Calculated properties

| compound | symmetry | system | functional | remark | work function [eV] | experimental value |
|---|---|---|---|---|---|---|
| FeRh | - | (110) film, about 8 Å thick, with Mg for the outermost Fe | r2SCAN | - | 4.2 | - |
| MoW (0 1 0) surface | #65 | 9.0 Å film | LDA | - | 5.0 | - |
| PdAu2 | Cmcm | (001) surface, 6.2 Å film | LDA | - | 5.6 | - |
| HfZrNbN3 | Imm2 | (010) surface, 6.7 Å film | PBE | - | 2.4 | - |
| Si₄TiV (0 1 0) surface | #38 | 6.9 Å film | PW91 | - | 4.5 | - |
| Ge₂NbSi₂W | - | (100)-oriented slab, about 12 Å thick (on the ordered crystal's own axes) | LDA | - | 4.5 | - |
| tantalum carbide | - | (11-20)-oriented slab, about 8 Å thick | PBE | - | 4.0 | - |
| FeSi-type ruthenium monosilicide (0 0 1) surface | #198 | 9.5 Å film | r2SCAN | - | 4.6 | - |
| TaCu | R-3m | (11-20) surface, 6.9 Å film | PBEsol | - | 3.8 | - |
| PbSn (1 1 0) surface | #51 | 11.8 Å film | WC | - | 3.9 | - |
| Hf2TaC3 | I4/mmm | (001) surface, 6.9 Å film | PBE | - | 3.3 | - |
| C49 TiSi2 | Cmcm | (100) surface, 5.3 Å film | LDA | - | 4.6 | TiSi2 (Fddd): work function = 4 eV (approximate mid-value of reported values) |
| CHf₂N₂Zr (0 1 0) surface | #44 | 4.6 Å film | PBE | - | 2.5 | - |
| ε-iron monosilicide (0 0 1) surface | - | 8.8 Å film | PBE | doubtful | 4.6 | - |
| Cr₂N₂NbW (1 0 0) surface | #129 | 7.5 Å film | PBE | doubtful | 4.3 | - |
| CdLa | - | (110)-oriented slab, about 11 Å thick, with Mg for the outermost Cd | PBEsol | - | 3.0 | - |
| Al₂Cu | - | (101)-oriented slab, about 10 Å thick, with Ru for the outermost Cu | r2SCAN | - | 4.7 | - |
| zirconium | - | (10-10)-oriented slab, about 11 Å thick, with Ti for the outermost Zr | PBEsol | - | 4.1 | - |
| copper (1 1 0) surface | #225 | 10.1 Å film | PBEsol | - | 4.6 | work function = 4.5 eV (single crystal, (110) face, angle-resolved photoemission) |
| Cu₃Ni₂ (1 0 0) surface | #12 | 10.8 Å film | PBEsol | - | 4.9 | - |
| Co | - | (0001) film, about 8 Å thick, with Pd for the outermost Co | RPBE | - | 4.7 | - |
| CdCuS₂ (11-20) surface | #156 | 5.7 Å film | PBEsol | - | 5.6 | - |
| CTaTi | - | (11-20)-oriented slab, about 9 Å thick | PBE | - | 3.4 | - |
| AlCd (10-10) surface | #166 | 5.1 Å film | PBEsol | - | 4.0 | - |
| CuIr (11-20) surface | #166 | 8.0 Å film | r2SCAN+rVV10 | - | 4.7 | - |
| RuIr5 | C2/m | (100) surface, 4.4 Å film | r2SCAN | - | 5.4 | - |
| delta′-NbN | P63/mmc | (10-10) surface, 10.2 Å film | PBE | - | 3.1 | NbN (phase not stated): work function = 3.92 eV |
| ScCoSi | Pnma | (010) surface, 3.9 Å film | LDA | - | 3.7 | - |
| Nb₂SSe₂Te | - | two-dimensional crystal | r2SCAN+rVV10 | - | 5.5 | - |
| Li₂Mg (1 0 0) surface | #63 | 12.2 Å film | PBE | - | 3.4 | - |
| GeNiRuSi (0 0 1) surface | #4 | 4.7 Å film | PBE | - | 4.7 | - |
| P₂Te₄Ti₃Zr | - | neutral vacant titanium site (VTi) (site 2 of 3) in a sheet, 20-atom cell | LDA | - | 5.2 | - |